Within DFT-r2SCAN, P$_3$Ti$_4$ (space group I$\bar{4}$3d, no. 220) is found to have a near-Fermi-level density of states (DOS, window half-width ≈ 0.4 eV) of 0.663 states/eV per atom.
Within r2SCAN+SOC, a neutral C-on-N antisite (site 2 of 3) in Hf2Zr4CN5 (space group Pmmm) (48-atom cell) is found to have a near-Fermi-level density of states (DOS, window half-width ≈ 0.4 eV) of 0.292 states/eV per atom.
Within DFT-PBEsol, IrSnU (space group P$\bar{6}$2m, no. 189) is found to have a near-Fermi-level density of states (DOS, window half-width ≈ 0.4 eV) of 1.860 states/eV per atom, a spin polarization near E$_F$ of 77.58 % and a highest spin moment of any atom of 1.862 μ_B.
A neutral La monovacancy (site 2 of 2) in LaOSr (space group P$\bar{1}$, no. 2) (simulation box of 36 atoms) was studied in r2SCAN+D3(BJ)-ATM, where its near-Fermi-level density of states (DOS, window half-width ≈ 0.4 eV) equals 0.800 states/eV per atom.